{"formula": "L12 AgCu3", "xc": "HSE06", "remark": "doubtful", "average Fermi velocity [10⁵ m/s]": 10.88}
{"formula": "Li4RbCsCl6", "sg": "C2/m", "xc": "HSE06", "computed energy band gap [eV]": 6.54}